{"formula": "Cd3HgZn2Te6", "sg": "Cm", "xc": "Stillinger-Weber (force field)", "bulk elastic modulus [GPa]": 46}
{"formula": "ordered Sc0.5Al1.5BN3", "sg": "P1", "xc": "PET-MAD-S 1.6+D3(BJ) (machine-learned potential)", "bulk elastic modulus [GPa]": 238}
{"formula": "rock-salt ZrN", "sg": "Fm-3m", "xc": "PET-OMat-S (machine-learned potential)", "bulk elastic modulus [GPa]": 239, "experiment": "bulk modulus = 249 GPa (cubic rocksalt)"}
{"formula": "ordered MgS0.6Se0.4", "sg": "R3m", "xc": "PET-MAD-S 1.6 (machine-learned potential)", "bulk elastic modulus [GPa]": 53}
{"formula": "Ti4PtNi3Si4", "sg": "Pm", "xc": "MACE-MPA-0 (machine-learned potential)", "bulk elastic modulus [GPa]": 168}
{"formula": "Co4B3", "sg": "C2/c", "xc": "PET-OMat-S (machine-learned potential)", "bulk elastic modulus [GPa]": 260}
{"formula": "CuCdZn2O4", "sg": "Pm", "xc": "MACE-MPA-0 (machine-learned potential)", "bulk elastic modulus [GPa]": 112}
{"formula": "Ti4Al3Ru", "sg": "Im-3m", "xc": "DFT-r2SCAN", "remark": "doubtful: the cell is unstable against strain in DFT", "bulk elastic modulus [GPa]": 138}
{"formula": "ordered Cd0.25Mg0.75O", "sg": "Pm", "xc": "MACE-MPA-0 (machine-learned potential)", "bulk elastic modulus [GPa]": 97}
{"formula": "ordered AlAs0.4Sb0.6", "sg": "I-4m2", "xc": "DFT-PBEsol", "bulk elastic modulus [GPa]": 60}
{"formula": "vanadium carbide", "sg": "Fm-3m", "case": "on the lattice of TaC", "xc": "PET-OMat-S (machine-learned potential)", "bulk elastic modulus [GPa]": 116}
{"formula": "ordered AlSb0.5As0.5", "sg": "P-4m2", "xc": "DFT (LDA)", "bulk elastic modulus [GPa]": 64}
{"formula": "Ag3ClBr2", "sg": "P-3m1", "xc": "GFN1-xTB (tight binding)", "bulk elastic modulus [GPa]": 56}
{"formula": "MoRu2Al", "sg": "Fm-3m", "xc": "DFT-PBE", "bulk elastic modulus [GPa]": 244}
{"formula": "AgLi", "sg": "Pm-3m", "case": "on the lattice of AgMg", "xc": "DFT-PBE", "bulk elastic modulus [GPa]": 21}
{"formula": "NaBiSe2", "sg": "R-3m", "xc": "SevenNet-l3i5+D3(BJ) (machine-learned potential)", "bulk elastic modulus [GPa]": 39}